Calculated properties

Crystal; Space group; Case; Method; Remark; Result
WVS2Se2; P3m1; neutral sulfur-on-tungsten antisite (next to 6 Se), 36-atom simulation cell; PBEsol+DMFT; -; "largest persistent d-electron local moment in the paramagnet 0.534 μB; largest equal-time local magnetic moment of any d shell 1.849 μB"
pyrite-type iron ditelluride(001) surface; -; 6.2-Å-thick slab; PBEsol+DMFT; -; "largest persistent d-electron local moment in the paramagnet 1.599 μB; largest equal-time local magnetic moment of any d shell 2.128 μB"
HfCoNi4; F-43m; neutral hafnium vacancy, 24-atom simulation cell; PBEsol+DMFT; -; "largest persistent d-electron local moment in the paramagnet 1.622 μB; largest equal-time local magnetic moment of any d shell 1.855 μB"
Ba4ScNb3O12; Im-3m; neutral barium vacancy, 40-atom simulation cell; PBEsol+DMFT; -; "largest persistent d-electron local moment in the paramagnet 0.188 μB; largest equal-time local magnetic moment of any d shell 1.398 μB"
Fe5Mn2Ni5; C2/m; -; PBEsol+DMFT; -; "largest persistent d-electron local moment in the paramagnet 1.821 μB; largest equal-time local magnetic moment of any d shell 2.573 μB"
MoInO4; Cmmm; -; PBEsol+DMFT; -; "largest persistent d-electron local moment in the paramagnet 0.928 μB; largest equal-time local magnetic moment of any d shell 1.650 μB"
ordered MnAs0.5Sb0.5; P-6m2; substitutional bismuth impurity at the antimony site, 25% Bi substitution; PBEsol+DMFT; -; "largest persistent d-electron local moment in the paramagnet 2.778 μB; largest equal-time local magnetic moment of any d shell 3.100 μB"
Ti4MnSe8; I-4m2; neutral titanium vacancy, 26-atom simulation cell; PBEsol+DMFT; -; "largest persistent d-electron local moment in the paramagnet 4.300 μB; largest equal-time local magnetic moment of any d shell 4.367 μB"
Rh6SnSb; Fm-3m; In substituting for Sn, 1 in 4; PBEsol+DMFT; -; "largest persistent d-electron local moment in the paramagnet 0.089 μB; largest equal-time local magnetic moment of any d shell 1.234 μB"
TiBiSe2; P-6m2; -; PBEsol+DMFT; -; "largest persistent d-electron local moment in the paramagnet 0.378 μB; largest equal-time local magnetic moment of any d shell 1.567 μB"
Nb2CN; Imm2; -; PBEsol+DMFT; -; "largest persistent d-electron local moment in the paramagnet 0.099 μB; largest equal-time local magnetic moment of any d shell 1.625 μB; quasiparticle mass enhancement factor m*/m_b 1.088"
MoReSn2S8; P1; -; PBEsol+DMFT; -; "largest persistent d-electron local moment in the paramagnet 0.200 μB; largest equal-time local magnetic moment of any d shell 1.772 μB"
FePt2Au; R-3m; (11-20) surface, 5.5 Å film; PBEsol+DMFT; -; "largest persistent d-electron local moment in the paramagnet 2.969 μB; largest equal-time local magnetic moment of any d shell 3.088 μB"
Cu2Ti3CrS8; R-3m; -; PBEsol+DMFT; not the ground state; "largest persistent d-electron local moment in the paramagnet 3.150 μB; largest equal-time local magnetic moment of any d shell 3.382 μB"
chromium disilicide(001) surface; Fddd; 10.5-Å-thick slab; PBEsol+DMFT; -; "largest persistent d-electron local moment in the paramagnet 1.535 μB; largest equal-time local magnetic moment of any d shell 2.385 μB"
NbFeSe2; P2_1/c; 2D form, 2-layer stack; PBEsol+DMFT; -; "largest persistent d-electron local moment in the paramagnet 1.672 μB; largest equal-time local magnetic moment of any d shell 2.294 μB; quasiparticle mass enhancement factor m*/m_b 3.206"
FeCo4; P-6m2; substitutional palladium impurity at the cobalt site (site 1 of 5), 12.5% Pd substitution; PBEsol+DMFT; -; "largest persistent d-electron local moment in the paramagnet 1.936 μB; largest equal-time local magnetic moment of any d shell 2.456 μB"
MoFe4Pt; F-43m; substitutional manganese impurity at the molybdenum site, 1-in-4 replacement; PBEsol+DMFT; -; "largest persistent d-electron local moment in the paramagnet 3.628 μB; largest equal-time local magnetic moment of any d shell 3.784 μB"
Rh3NiGa2; P-3m1; -; PBEsol+DMFT; -; "largest persistent d-electron local moment in the paramagnet 0.580 μB; largest equal-time local magnetic moment of any d shell 1.190 μB; quasiparticle mass enhancement factor m*/m_b 1.834"
Ta4Mn; I4/m; -; PBEsol+DMFT; -; "largest persistent d-electron local moment in the paramagnet 0.116 μB; largest equal-time local magnetic moment of any d shell 1.835 μB; quasiparticle mass enhancement factor m*/m_b 1.050"
CaFe2Al3; Cmcm; -; PBEsol+DMFT; -; "largest persistent d-electron local moment in the paramagnet 1.016 μB; largest equal-time local magnetic moment of any d shell 1.934 μB"
TaNb2VN4; P-6m2; -; PBEsol+DMFT; -; "largest persistent d-electron local moment in the paramagnet 0.087 μB; largest equal-time local magnetic moment of any d shell 1.685 μB"
Ti2Rh6B; Fm-3m; -; PBEsol+DMFT; -; "largest persistent d-electron local moment in the paramagnet 0.086 μB; largest equal-time local magnetic moment of any d shell 1.549 μB"
TaCo8; I4/mmm; -; PBEsol+DMFT; -; "largest persistent d-electron local moment in the paramagnet 0.589 μB; largest equal-time local magnetic moment of any d shell 1.558 μB"
LaFeCN; P4/nmm; substitutional cobalt impurity at the iron site, 1-in-8 replacement; PBEsol+DMFT; -; "largest persistent d-electron local moment in the paramagnet 0.211 μB; largest equal-time local magnetic moment of any d shell 1.754 μB"
RuCu3Al4; P4/mmm; -; PBEsol+DMFT; -; "largest persistent d-electron local moment in the paramagnet 0.113 μB; largest equal-time local magnetic moment of any d shell 1.343 μB"
24R-silicon carbide; -; substitutional palladium impurity at the silicon site (site 6 of 8), 3.12% Pd substitution; PBEsol+DMFT; -; "largest persistent d-electron local moment in the paramagnet 0.112 μB; largest equal-time local magnetic moment of any d shell 0.977 μB"
ZrFeP; Pnma; -; PBEsol+DMFT; -; "largest persistent d-electron local moment in the paramagnet 0.334 μB; largest equal-time local magnetic moment of any d shell 1.739 μB; quasiparticle mass enhancement factor m*/m_b 1.350"
BaNb7O9; P4/mmm; C substituting for O (site 3 of 4), 11.1% C; PBEsol+DMFT; -; "largest persistent d-electron local moment in the paramagnet 0.152 μB; largest equal-time local magnetic moment of any d shell 1.639 μB"
NiWO4; P2/c; C substituting for O (next to 2 Ni and 1 W), 1 in 16; PBEsol+DMFT; not the ground state; "largest persistent d-electron local moment in the paramagnet 1.857 μB; largest equal-time local magnetic moment of any d shell 1.901 μB"
Ti2RhC; R-3m; -; PBEsol+DMFT; -; "largest persistent d-electron local moment in the paramagnet 0.097 μB; largest equal-time local magnetic moment of any d shell 1.538 μB; quasiparticle mass enhancement factor m*/m_b 1.140"
inverse spinel nickel aluminate; Imma; neutral oxygen vacancy (next to 2 Al and 2 Ni), 28-atom simulation cell; PBEsol+DMFT; -; "largest persistent d-electron local moment in the paramagnet 1.866 μB; largest equal-time local magnetic moment of any d shell 1.900 μB"